surface reaction MoO2Cl2_ads → MoO2Cl_ads + Cl_ads on Mo(110) with 3.6 × 10¹⁴ cm⁻² of preadsorbed C2H5, 1.12 nm² of surface per periodic cell by rev-vdW-DF2 (remark: this method missed its lab check on clean surfaces' barriers; it may split as it lands; no saddle, and the path may rise further) => barrier along the proposed path, relative to the adsorbed reactant 0.16 eV
dissociation step c-CH(SiI)CHCHCHCH(ad) → c-C5H5(ad) + SiI(ad) on the Si-terminated (011) facet of IrSi (axis convention b < a < c) by rev-vdW-DF2 (remark: this method missed its lab check; no saddle, as the path falls straight to the products; further bonds break past the saddle; the top lies below the separated reactants or products) => barrier along the proposed path, relative to the adsorbed reactant 0.42 eV
Ta(NH)F* isomerization to Ta(HF)N* on ε-TaN(10-11) (N termination) by optB88-vdW//rev-vdW-DF2 (remark: the same calculation in rev-vdW-DF2 missed its lab check; no saddle, and the path may rise further; the top lies below the separated reactants or products) => barrier along the proposed path, relative to the adsorbed reactant 2.81 eV
reaction AlH3(N(CH3)3)* → AlH2(N(CH3)3)* + H* on Ir(111) precovered with 11.6 Al per nm², 1.03 nm² of surface per periodic cell by optB88-vdW//rev-vdW-DF2 (remark: the same calculation in rev-vdW-DF2 missed its lab check on clean surfaces' barriers; the surface itself rearranges; an adsorbed state may be short-lived; the search may have missed a lower arrangement of the layer; no saddle, as the path falls straight to the products; the top lies below the separated reactants or products) => barrier along the proposed path, relative to the adsorbed reactant -0.03 eV
surface reaction AlHF* → AlF* + H* on the Al-terminated γ-TiAl(110) surface by optB88-vdW//rev-vdW-DF2 (remark: the same calculation in rev-vdW-DF2 missed its lab check; no saddle was found on the path) => barrier along the proposed path, relative to the adsorbed reactant 0.24 eV
the reaction O3* → O2* + O* on Ni(111) by rev-vdW-DF2 (remark: this method missed its lab check; a stray imaginary mode, so a lower structure may lie near; it probably has a faster way to split; no saddle, as the path falls straight to the products) => barrier along the proposed path, relative to the adsorbed reactant 0.47 eV
H-elimination step SiHN(C(CH3)(NCH3))(CH3)(ad) → SiN(C(CH3)(NCH3))(CH3)(ad) + H(ad) on Ru(10-11) by r²SCAN+rVV10//rev-vdW-DF2 (remark: the same calculation in rev-vdW-DF2 missed its lab check; no saddle, as the path falls straight to the products) => barrier along the proposed path, relative to the adsorbed reactant 0.36 eV
the reaction SiFI* → SiI* + F* on Si-terminated tetragonal MoSi2(112) by RPBE//rev-vdW-DF2 (remark: the surface itself rearranges; no saddle was found on the path) => barrier along the proposed path, relative to the adsorbed reactant 0.82 eV
the reaction O2* → 2 O* on Al-terminated RuAl(100) precovered with 16.7 O per nm², 1.07 nm² cell by optB88-vdW//rev-vdW-DF2 (remark: the same calculation in rev-vdW-DF2 missed its lab check on clean surfaces' barriers; the surface itself rearranges; the layer rearranges into a lower form than its reference; it may split as it lands; the layer has a lower arrangement that the search missed; the barrier may be too high, as the path starts above the reactants' lowest state; counts from the reactant's rearranged layer; the top may be too high, as its layer is in a higher form than the reactant's; no saddle was found on the path) => barrier along the proposed path, relative to the adsorbed reactant 0.25 eV
surface dissociation step SiH3Cl* + * → SiH3* + Cl* on Si/Ti-terminated Ti5Si3(0001) by rev-vdW-DF2 (remark: this method missed its lab check; the program warned about an electronic state; an earlier saddle may be higher; it probably has a faster way to split; no saddle, and the path may rise further) => barrier along the proposed path, relative to the adsorbed reactant 0.03 eV, barrier along the proposed path, relative to the gas-phase reactant -2.62 eV
iodine loss from adsorbed SiFI (SiFI* → SiF* + I*) on the Si/Ti-terminated C54-TiSi2(131) slab with bulk axes a < b < c by rev-vdW-DF2 (remark: this method missed its lab check; no saddle was found on the path) => barrier along the proposed path, relative to the adsorbed reactant 0.08 eV
surface reaction Rh(cyclo[C(CH2)CHCHCHCH])(chd)(ads) → Rh(chd)(ads) + cyclo[C(CH2)CHCHCHCH](ads) on Rh(111), chd: 1,3-cyclohexadiene by r²SCAN+rVV10//rev-vdW-DF2 (remark: the same calculation in rev-vdW-DF2 missed its lab check; no saddle, as the path falls straight to the products; the slab's lower magnetic state isn't used) => barrier along the proposed path, relative to the adsorbed reactant 0.20 eV
the reaction Co(PF3)2* → Co(PF3)* + PF3* on Co/Si-terminated CoSi(100) by rev-vdW-DF2 (remark: this method missed its lab check; a bond is so stretched that an adsorbate may be little more than its pieces; no saddle, as the path falls straight to the products) => barrier along the proposed path, relative to the adsorbed reactant 0.02 eV
dissociation of adsorbed Al(CH3CH(CH2)CH3)3I into adsorbed Al(CH3CH(CH2)CH3)3 and I on Al-terminated Al3Ti(110) by optB88-vdW//rev-vdW-DF2 (remark: the same calculation in rev-vdW-DF2 missed its lab check; no saddle was found on the path) => barrier along the proposed path, relative to the adsorbed reactant 0.21 eV
ALD surface step Al(CH3CH(CH2)CH3)Cl2* → AlCl2* + CH3CH(CH2)CH3* on the Al/Co-terminated CoAl(110) slab by RPBE//rev-vdW-DF2 (remark: no saddle, as the path falls straight to the products) => barrier along the proposed path, relative to the adsorbed reactant 0.21 eV, barrier along the proposed path, relative to the gas-phase reactant -0.29 eV
the reaction Sc(Me-amd)(Cp)* → Sc(Cp)* + Me-amd* on Al/Sc-terminated Al3Sc(111), Me-amd: N,N'-dimethylacetamidinate by RPBE//rev-vdW-DF2 (remark: no saddle, and the path may rise further; the top lies below the separated reactants or products) => barrier along the proposed path, relative to the adsorbed reactant 0.64 eV
adsorbed-state conversion of Hf(NH)Cl into Hf(HCl)N on (100)-oriented HfN with hafnium/nitrogen surface termination by r²SCAN+rVV10//rev-vdW-DF2 (remark: the same calculation in rev-vdW-DF2 missed its lab check; the program warned about an electronic state; probably too high; no saddle, and the path may rise further; a reactant or product has no intact minimum) => barrier along the proposed path, relative to the adsorbed reactant 3.49 eV
the reaction SiBr3* → SiBr2* + Br* on Si-terminated ZrSi2(021) (axes c < a < b) by optB88-vdW//rev-vdW-DF2 (remark: the same calculation in rev-vdW-DF2 missed its lab check; no saddle was found on the path) => barrier along the proposed path, relative to the adsorbed reactant 0.30 eV
Al(CH3)2F* → Al(CH3)F* + CH3* on W(110) by optB88-vdW//rev-vdW-DF2 (remark: the same calculation in rev-vdW-DF2 missed its lab check; a bond is so stretched that an adsorbate may be little more than its pieces; no saddle, as the path falls straight to the products; the top lies below the separated reactants or products) => barrier along the proposed path, relative to the adsorbed reactant -0.15 eV
reaction Al(CH3CH(CH2)CH3)2(Cp)* → Al(CH3CH(CH2)CH3)2* + (Cp)* on Al-terminated θ-CuAl2(001) by rev-vdW-DF2 (remark: this method missed its lab check; an earlier saddle may be higher; no saddle was found on the path) => barrier along the proposed path, relative to the adsorbed reactant 0.03 eV, barrier along the proposed path, relative to the gas-phase reactant -1.23 eV
reaction Rh(CH2CHCH2)* → Rh* + CH2CHCH2* on Si-terminated MnP-type RhSi(011) (axes b < a < c) by optB88-vdW//rev-vdW-DF2 (remark: the same calculation in rev-vdW-DF2 missed its lab check; no saddle was found on the path) => barrier along the proposed path, relative to the adsorbed reactant 0.99 eV
the reaction Mo(cyclo[CCHCHCHCHCH])* → Mo* + cyclo[CCHCHCHCHCH]* on Si-terminated Mo3Si(110) by optB88-vdW//rev-vdW-DF2 (remark: the same calculation in rev-vdW-DF2 missed its lab check; no saddle was found on the path; the top lies below the separated reactants or products) => barrier along the proposed path, relative to the adsorbed reactant 1.37 eV
reaction Ti(N(CH3)2)2(NH3)Cl* → Ti(N(CH3)2)2Cl* + NH3* on N/Ti-terminated TiN(100) by optB88-vdW//rev-vdW-DF2 (remark: the same calculation in rev-vdW-DF2 missed its lab check; no saddle was found on the path) => barrier along the proposed path, relative to the adsorbed reactant 0.32 eV
Al(acac)Cl* → AlCl* + acac* on the Al/Rh-terminated RhAl(110) surface, acac: acetylacetonate by RPBE//rev-vdW-DF2 (remark: no saddle was found on the path; the top lies below the separated reactants or products) => barrier along the proposed path, relative to the adsorbed reactant 0.53 eV